| Formula | Space group | Theory | Remark | Formation energy [eV per atom] |
|---|---|---|---|---|
| cubic Ti₂CoO₄ | Fd3̄m | PBE+U | - | -2.75 |
| RbThCuS3 | Cmcm | optB86b-vdW | doubtful: it includes the strain energy of another functional's geometry | -1.62 |